Computed values

When a shorted capacitor of polar (Pca21) Hf0.5Zr0.5O2 (001) between Mo(110) electrodes (8 cation planes thick, ordered alloy, bcc Mo strained to fit the film, abrupt single-domain model, polarization counted from cubic fluorite, with Ta in place of the metal of the electrode's first plane at its top interface, polarized away from the top interface, at the interface that the polarization points toward) is calculated with r²SCAN+rVV10 (remark: not checked against measurements; the film reconstructed here), the areal density of contacts from the film's Zr to the electrode's Mo is 13.9 per nm², the shortest length of contacts from the film's Zr to the electrode's Mo is 2.79 Å and the mean length of contacts from the film's Zr to the electrode's Mo is 3.18 Å.
We ran r²SCAN+rVV10 on the ligand transfer Cl* + Sn(acac)2 → acac* + SnCl(acac), which hands acac to a top Mg atom (originally bonded to 5 Cl) on MgCl2 (10-14) (1.56 nm² cell) (remark: not checked against measurements) and found that its energy of the most strongly bound state found (relative to the separated reactants) is -1.82 eV and its reaction energy (from the most strongly bound state found to the separated products) is 1.22 eV.
We ran optB88-vdW//rev-vdW-DF2 on CCCHCC on Al/Co-terminated CoAl(110) with 14.3 preadsorbed Al atoms/nm² (0.91 nm² cell) (remark: the same calculation in rev-vdW-DF2 missed its lab check on clean surfaces; the surface itself rearranges) and found that its formation energy (against CH4(g) and H2(g)) is 7.65 eV and its change in adsorption energy from the clean surface (positive if weaker) is 0.61 eV.
When Ru on Zr's site in monoclinic ZrO2 (P21/c) (charge +1, spin 3/2, about C1 symmetry) is calculated with PBEsol on HSE06 geometries, the net spin on all the O atoms is 1.01 electrons, the net spin on all the Ru atoms is 1.91 electrons and the net spin on all the Zr atoms is 0.07 electrons.
When the band of the O-H stretch of hydrogen-bonded OH bonded to Si (the lower in wavenumber of 2 such; one mode per cell) at the reacting site after the step O-H* + SiMe3(OMe) → O-SiMe2(OMe)* + CH4 on α-cristobalite SiO2(101) slab bearing 4.9 single silanols (≡Si-OH) per square nanometer of surface (1.6 nm² cell) is calculated with rev-vdW-DF2 (remark: the product may have lower forms), the mean length of the stretching bonds is 0.992 Å.
When a C atom (in C4CrO4; bonded to O and Cr, and to 2 Ir of the surface) of reacted Cr(CO)6 (split into C4CrO4 (on Ir), CO2 (with O from the slab, with no bond to the surface) and CO (on Ir)) on Ir(111), with a quarter layer of O in fcc hollows (2×2) (coverage 0.98 per nm²) is calculated with PBEsol ΔSCF on r²SCAN+rVV10 geometries (remark: its lab check passed, but had no case like this; other products may be lower), the core-level C 1s binding energy (from the Fermi level, calibrated to one measured line) is 285.79 eV.
We ran binary-encounter-Bethe (BEB) theory on G0W0 levels//ωB97X-D3(BJ) on gaseous InMe(OiPr) (name: isopropoxo(methyl)indium) (remark: this method missed its lab check) and found that its peak total electron-impact ionization cross section is 18.9 Å².
We ran optB88-vdW on rev-vdW-DF2 geometries on an ordered monolayer of the alcohol C10H5F17O (R-OH → RO* + H*, R = 1H,1H,2H,2H-perfluorodecyl, H* on a surface anion) on bare GaN(10-10) surface (2.43 molecules per nm², 2 per cell) (remark: not checked against measurements) and found that its reaction energy per molecule (from the uncoated surface and the gas, negative if favourable) is -3.61 eV.